DFT results

Formula & Space group & Theory & Result & experiment \\
\hline
FeCr2O4 & Cmcm & r2SCAN+U & largest atomic moment 3.46 μB; magnetisation 0.00 T; lead of parallel spins over the best other order -29 meV per magnetic atom & FeCr2O4 (spinel, Fd-3m): saturation moment per atom = 0.12 μB (4.2 K, at 10 kOe) \\
TaCo₂B₄ & P4₂/nmc & r²SCAN & formation energy -0.46 eV per atom & - \\
Ti₆Nb₂Se & P6̄2m & r²SCAN & volume 17.2 Å³ per atom & - \\
K3MnS4 & Fmm2 & GGA-PBE & magnetic moment 0.00 μB per atom & - \\
Au2BrCl & I41md & HSE & computed least direct gap 2.28 eV & - \\
SrEuMgWO₆ & F4̄3m & r²SCAN & formation energy -3.00 eV per atom & - \\
Cs₂InBi & R3 & HSE & computed least direct gap 0.44 eV; computed band gap with spin-orbit coupling 0.00 eV & - \\
PtMoO₄ & C2/c & r²SCAN & bulk modulus 79 GPa & - \\
VCr₂Si & Fm3̄m & r²SCAN & shear modulus 132 GPa; Young's modulus 321 GPa & - \\
C3H4SeS & P-1 & PBE+D3 & formation energy 0.15 eV per atom & - \\
CrVO3(OH) & P21 & r2SCAN+U+rVV10 & volume 8.7 Å³ per atom & - \\
G-phase Ti₆Co₁₆Si₇ & - & r²SCAN & magnetic moment 0.00 μB per atom & - \\
Ag5Cl7 & P1 & HSE & formation energy -0.47 eV per atom & - \\
Fe₃O₃Br₂ & Immm & r2SCAN+rVV10 & density 4.89 g/cm³; energy above competing phases 108 meV/atom; cohesive energy 4.52 eV/atom; states at Fermi level 0.25 per eV per atom & - \\
LiH2PO2 & C2/m & r2SCAN+rVV10 & formation energy -1.49 eV per atom & - \\
Na₃TaS₄ & R3c & GGA-PBE & bulk modulus 14 GPa & - \\
OsP₃ & P1̄ & r²SCAN & density 7.63 g/cm³; energy above competing phases -19 meV/atom; cohesive energy 5.11 eV/atom & - \\
KC₂N₃ & R3 & r²SCAN & density 2.22 g/cm³; energy above competing phases 49 meV/atom; cohesive energy 5.28 eV/atom & - \\
LuZrNi₄B & F4̄3m & r²SCAN & formation energy -0.11 eV per atom & - \\
Nb₃P₇ & Cm & a learned potential, on a structure that the potential relaxed and DFT didn't & volume by a learned potential, on a structure that it relaxed and DFT didn't 15.70 Å³ per atom; formation energy by a learned potential, on a structure that it relaxed and DFT didn't -0.694 eV per atom; energy above rivals by a learned potential, on a structure that it relaxed and DFT didn't 12 meV per atom & - \\
UIr2As2 & P4/nmm & r²SCAN & formation energy -0.61 eV per atom & - \\
Sc₄NiTe₂ & I4/mcm & GGA-PBE & volume 23.0 Å³ per atom & - \\
HfSiCl & P4/nmm & r2SCAN+rVV10 & density 7.19 g/cm³; cohesive energy 5.27 eV/atom; states at Fermi level 0.355 per eV per atom & - \\
LiPO₃ & I4̄2d & HSE & computed band gap 7.86 eV & - \\
Fe₃Sb & P6₃/mmc & GGA-PBE & computed band gap 0.00 eV & - \\
KSrSb & P4/nmm & r²SCAN & formation energy -0.94 eV per atom & - \\
KMgSb & P4/nmm & HSE & computed band gap 1.89 eV & - \\
TiMo2AlC2 & P63/mmc & r²SCAN & formation energy -0.52 eV per atom & - \\
AcHCl₂ & P6₃/mmc & rev-vdW-DF2 & density 5.04 g/cm³; energy above competing phases 21 meV/atom & - \\
Li₃Fe₅S₈ & P4̄ & r2SCAN+rVV10 & magnetic moment 0.19 μB per atom & - \\
Y₃CuSnS₇ & P6₃ & r2SCANh & computed least direct gap 2.53 eV; computed band gap with spin-orbit coupling 2.52 eV; density 4.37 g/cm³; energy above competing phases 10 meV/atom & density = 4.468 g/cm³ (hexagonal, X-ray density) \\
Ba2CrPaO6 & Fm-3m & r²SCAN & density 7.43 g/cm³; cohesive energy 6.40 eV/atom & - \\